First-principles data

ThMoB4 in Cmmm / r2SCAN meta-GGA / formation enthalpy: -0.60 eV/atom
single hole in the corundum polymorph of Al₂O₃ subjected to −2% and 0% strains / VASP (tuned hybrid, single points) / self-trapping energy: 0.654 eV / migration barrier: 0.295 eV / optical depth (E_opt): 2.60 eV
Be-doped diamond (C) grown at 1700 °C with a dopant concentration of 10^19 cm⁻³ / VASP (PBEsol) / log10 p (cm^-3): 12.73 / μ − μ_sat: 3.13 eV
tetragonal Ce₂N₂Te in I4/mmm, (105) face / r2SCAN+rVV10 / surface energy γ: 1.00 J m-2